First-principles data

1. TlCdFCl2 (P21/m): r²SCAN+rVV10 (remark: without LO-TO splitting) ω_max(Γ) 352 cm-1
2. MgSe (magnesium selenide) (#136), ε_biax = +1.6% in the (100) plane: DFT (PBEsol) (remark: without LO-TO splitting) ω_max(Γ) 306 cm-1
3. YHfNi4Ga2 (#187): DFT (PBEsol) (remark: without LO-TO splitting) ω_max(Γ) 254 cm-1
4. SrPb5Te6 (#12), at a pressure of 3 GPa: DFT (r2SCAN) (remark: without LO-TO splitting) ω_max(Γ) 140 cm-1
5. FePtNi (#107): DFT (r2SCAN) (remark: without LO-TO splitting) ω_max(Γ) 273 cm-1
6. MgBe2P2 (P-3m1): DFT (r2SCAN) (remark: without LO-TO splitting) ω_max(Γ) 531 cm-1
7. CaSe3 (#7): DFT (PBEsol) (remark: without LO-TO splitting) ω_max(Γ) 246 cm-1
8. AgPSe (#62): PET-OMAD-S (machine-learned potential) (remark: without LO-TO splitting) ω_max(Γ) 419 cm-1